Calculated properties

Compound & Space group & System & Functional & Bond distance r_Rh–Al (bond with the largest elongation, ε$_{tensile}$ = 0%) [Å] & Bond distance r_Rh–Al (bond with the largest elongation, ε$_{tensile}$ = 1%) [Å] & Bond distance r_Rh–Al (bond with the largest elongation, ε$_{tensile}$ = 2.5%) [Å] & Bond distance r_Rh–Al (bond with the largest elongation, ε$_{tensile}$ = 5%) [Å] & Bond distance r_Rh–Al (bond with the largest elongation, ε$_{tensile}$ = 7.5%) [Å] \\
\hline
AlRh & Pm$\bar{3}$m, #221 & tensile loading in the [110] direction, uniaxial stress state & DFT (r2SCAN) & 2.578 & 2.593 & 2.616 & 2.656 & 2.696 \\